Calculated properties

1. In5N3As2 (C2, No. 5): GGA-PBEsol modulus of rigidity (Hill average) 36.92 GPa, Young's modulus (Voigt–Reuss–Hill average) 97.74 GPa, VRH Poisson's ratio 0.324, estimated Vickers hardness (empirical correlation) 5.575 GPa, polycrystalline longitudinal elastic wave velocity v_l 4.672 km s⁻¹, aggregate shear-wave velocity V_S 2.386 km s⁻¹
2. Sr-Pd-Pt-Al compound Sr2PdPt5Al4 (Cmmm, No. 65): GGA-PBEsol (remark: without LO-TO splitting) top zone-centre optical mode 403 1/cm